| compound | case | functional | remark | initial-state Zn 1s core-level binding energy shift relative to the Zn average in the defect-free film [eV] | initial-state ΔBE(Zn 1s) vs. the same atom without the defect [eV] |
|---|---|---|---|---|---|
| non-crystalline In-Zn oxide of metal composition In:Zn = 1:5 | Zn atom (bonded to 4 O; 2.69 Å from the defect) (the lower in shift of 2 such) at interstitial H (charge -1; as H on metal; nearest metals Zn at 1.6 Å, Zn at 1.7 Å, Zn at 2.7 Å, Zn at 2.7 Å and Zn at 2.8 Å) | r²SCAN | not checked against measurements; a learned potential made the glass; usually not the lowest form at this charge; without the cell's charged background, about 0.2 eV higher per unit of positive charge; with the core hole its sign may differ | -0.20 | -0.11 |
| amorphous Ga-Zn oxide (Ga:Zn = 1:2) | Zn atom (bonded to 5 O; 3.81 Å from the defect) at interstitial H (charge -1; as a hydroxyl; nearest metals Zn at 2.4 Å, Ga at 2.5 Å, Zn at 2.5 Å, Zn at 2.5 Å and Ga at 3.0 Å) | r²SCAN | not checked against measurements; a learned potential made the glass; metals trap two of the electrons, and in HSE06 such forms are almost never as stable as charge +1; without the cell's charged background, about 0.2 eV higher per unit of positive charge; with the core hole its sign may differ | -0.17 | 0.12 |
| non-crystalline Ga-Zn oxide of metal composition Ga:Zn = 1:5 | Zn atom (bonded to 3 O and 1 H; to 4 O without the defect; 2.12 Å from the defect) at an O vacancy holding one H (charge +1; as H on metal; the missing O was bonded to 1 Ga and 3 Zn; nearest metals Zn at 1.5 Å, Zn at 2.1 Å, Zn at 2.1 Å, Ga at 2.4 Å and Zn at 3.4 Å) | r²SCAN | not checked against measurements; a learned potential made the glass; without the cell's charged background, about 0.2 eV higher per unit of positive charge; with the core hole its sign may differ | 0.73 | 0.88 |
| low-density a-InGaZnO₄ (ρ = 5.24 g/cm³) | Zn atom (bonded to 4 O; 3.46 Å from the defect) at an O vacancy (charge +2; the missing O was bonded to 1 In and 2 Ga; nearest metals Ga at 1.9 Å, Ga at 2.2 Å, In at 2.7 Å, Ga at 3.2 Å and Zn at 3.5 Å) | r²SCAN | not checked against measurements; a learned potential made the glass; without the cell's charged background, about 0.2 eV higher per unit of positive charge; with the core hole its sign may differ | 0.04 | -0.01 |
| amorphous In-Ga-Zn oxide (In:Ga:Zn = 2:1:2) | Zn atom (with a share of the trapped electrons; neighbours O at 1.92, 1.97 and 2.08 Å; nearest metal Zn at 2.41 Å; 2.92 Å from the defect) at an O vacancy holding one H (charge -1; as H on metal; the missing O was bonded to 2 In and 2 Zn; nearest metals In at 2.2 Å, In at 2.2 Å, Zn at 2.5 Å, Zn at 2.9 Å and Zn at 3.0 Å) | r²SCAN | not checked against measurements; a learned potential made the glass; it may ionize in a larger cell; metals trap two of the electrons, and in HSE06 such forms are almost never as stable as charge +1; includes a lasting rearrangement of the glass; without the cell's charged background, about 0.2 eV higher per unit of positive charge; with the core hole its sign may differ | 0.42 | 0.37 |
| amorphous InGaZnO_x (In/Ga/Zn molar ratio 1/3/6) | Zn atom (bonded to 4 O; 3.78 Å from the defect) at an O vacancy (charge 0; the missing O was bonded to 1 In, 1 Ga and 2 Zn; nearest metals Ga at 1.7 Å, Zn at 1.7 Å, Zn at 1.9 Å, In at 2.8 Å and Ga at 3.5 Å) | r²SCAN | not checked against measurements; a learned potential made the glass; with the core hole its sign may differ | 0.13 | 0.03 |
| amorphous InGaZnO_x (In/Ga/Zn molar ratio 5/1/6) | Zn atom (bonded to 5 O; 3.84 Å from the defect) at an O vacancy (charge +2; the missing O was bonded to 2 In and 1 Zn; nearest metals Zn at 2.1 Å, In at 2.4 Å, In at 2.4 Å, Zn at 3.0 Å and In at 3.3 Å) | r²SCAN | not checked against measurements; a learned potential made the glass; includes a lasting rearrangement of the glass; without the cell's charged background, about 0.2 eV higher per unit of positive charge; with the core hole its sign may differ | -0.22 | 0.04 |
| amorphous InGaZnO_x (In/Ga/Zn molar ratio 1/3/2) | Zn atom (bonded to 4 O; 3.28 Å from the defect) at an O vacancy holding one H (charge +1; as H on metal; the missing O was bonded to 2 Ga and 1 Zn; nearest metals Ga at 1.7 Å, Zn at 1.9 Å, Ga at 2.1 Å, Ga at 2.9 Å and In at 3.5 Å) | r²SCAN | not checked against measurements; a learned potential made the glass; without the cell's charged background, about 0.2 eV higher per unit of positive charge; with the core hole its sign may differ | 0.20 | -0.14 |